{"compound": "Pb4Ge2TeSe5", "space_group": "C2/m", "method": "WC", "remark": "doubtful: it includes the strain energy of another functional's geometry", "ΔE_mix vs. Immm Pb2GeTe3 and Immm Pb2GeSe3 [meV atom⁻¹]": 3.316}
{"compound": "Pb2GeTe2Se", "space_group": "C2/c", "method": "PET-OMAD-S (machine-learned potential)", "remark": "doubtful: the cell and its end members may not have kept one structure", "ΔE_mix vs. Immm Pb2GeTe3 and Immm Pb2GeSe3 [meV atom⁻¹]": 3.984}
{"compound": "Pb2GeTeSe2", "space_group": "C2/m", "method": "hybrid DFT (HSE06)", "remark": "doubtful: it includes the strain energy of another functional's geometry", "ΔE_mix vs. Immm Pb2GeTe3 and Immm Pb2GeSe3 [meV atom⁻¹]": 6.615}